DFT results

| Crystal | System | Functional | Remark | E_ads − E_ads(clean surface), positive if weaker [eV] |
|---|---|---|---|---|
| Ir(C2H4)2(acac) adsorbate on Ir(111) in the presence of 5.6 pre-adsorbed CO per nm² | 1.61 nm² cell, acac: acetylacetonate | r²SCAN+rVV10//rev-vdW-DF2 | the same calculation in rev-vdW-DF2 missed its lab check on clean surfaces; it may split as it lands; it binds differently on the clean surface | 0.80 |